Calculated properties

CF₂ adsorbed on amorphous SiO₂ with 2.1 OSiMe3 and 2.1 OH per nm², coverage 0.69 per nm², reacted: CHF2 (with H from the surface, on C)
functional: r²SCAN+rVV10
remark: not checked against measurements; one small patch, and a learned potential made the glass; the surface is metastable, as it has a lower form; other products may be lower
E_ads for reactive adsorption from the gas phase (negative if exothermic): -2.88 eV

NF₃ adsorbed on fluorinated monoclinic HfO₂(001) with 7.6 bridging F per nm², coverage 0.95 per nm², reacted: split into NO (with O from the surface, unbound) and 3 × F (on Hf), 3 F-N bonds opened
functional: rev-vdW-DF2//r²SCAN+rVV10
remark: not checked against measurements; one of several forms of this termination; the surface is metastable, as it has a lower form; other products may be lower
E_ads for reactive adsorption from the gas phase (negative if exothermic): -4.59 eV

CO₂ adsorbed on amorphous Si₃N₄ with 4.3 NH₂ and 4.3 NH per nm², coverage 0.86 per nm², reacted: CH2NO2 (with NH2 from the surface, on Si)
functional: HSE06-D3//r²SCAN+rVV10
remark: not checked against measurements; one small patch, and a learned potential made the glass; the surface is metastable, as it has a lower form; other products may be lower
E_ads for reactive adsorption from the gas phase (negative if exothermic): -0.80 eV

hexafluoroacetylacetone (enol) adsorbed on Si0.5Ge0.5(100)-(2×1), with one H on each dimer atom, coverage 0.82 per nm², reacted: C5H3O2F6 (with H from the surface, on Si)
functional: r²SCAN+rVV10
remark: not checked against measurements; one random arrangement of the alloy; other products may be lower
E_ads for reactive adsorption from the gas phase (negative if exothermic): -1.69 eV